First-principles data

| Crystal | System | Theory | Remark | Result |
|---|---|---|---|---|
| InP:Sn (F-43m, N_Sn = 6.1×10²⁰ cm⁻³, 3.12% of In sites) | neutral dopants in a periodic supercell, lattice constants fixed at the undoped r2SCAN+rVV10 values, without SOC | r2SCAN meta-GGA | the same calculation in HSE06 missed its lab check; the sampled k-points may miss some valleys | increase in the optical gap ΔE_g,opt (undoped host, equal electron density in jellium) 0.985 eV; conductivity effective mass of the undoped host with an equal electron concentration in jellium 0.270 m₀; bare plasma energy of the jellium-doped host at the same electron density 1.77 eV |
| a-Ga-Zn-O (Ga:Zn = 1:1) containing an H_i defect | E_F at the CBM, referenced to ½H2 | DD-PBE0 | a learned potential made the glass; not checked against measurements | SD of E_form over sites (charge state +1) 0.22 eV; σ(E_form) over sites (q = -1, hydride only at q = -1) 0.35 eV |
| Si(110), with one H on each top Si atom, after replacing 4.8 H per nm² by Br | reaction H(surface) + 1/2 Br2(g) → Br(surface) + 1/2 H2(g), 1.25 nm² cell | r2SCAN+rVV10 | this method missed its lab check on metals | cumulative average reaction energy up to this coverage, starting from zero -1.37 eV |
| CH2CO on Ru(10-11) | - | detailed balance with unit sticking on optB88-vdW//rev-vdW-DF2 | the same calculation in rev-vdW-DF2 missed its lab check on binding energies | log10 k_des(200 °C) in s⁻¹ -7.6; log10 k_des(300 °C) in s⁻¹ -3.1; log10 k_des(400 °C) in s⁻¹ 0.0 |